trigonal HfPtSe3Te (space group P3m1, no. 156) was studied in optB88-vdW, where its average volume per atom equals 25.8 Å3/atom.
Within DFT-PBEsol, trigonal Cs4Sn3PbSb4 (space group P3m1, no. 156) (-1.6% equibiaxial strain in (10-10)) is found to have a lowest optical phonon frequency at Γ (imaginary shown as negative) of 30.46 cm-1.